CdPbSe₂ (space group P4/mmm)
functional: HSE06
average DOS within approximately ±0.4 eV of the Fermi level: 0.111 states/eV per atom
ω_max(Γ) of the simulation cell: 114.9 cm^-1
formation energy referenced to the Fm-3m phases of PbSe and CdSe: 63.37 meV per atom

TiNbRu₄Rh₂Al₄ (space group C2/m)
functional: LDA
average DOS within approximately ±0.4 eV of the Fermi level: 0.312 states/eV per atom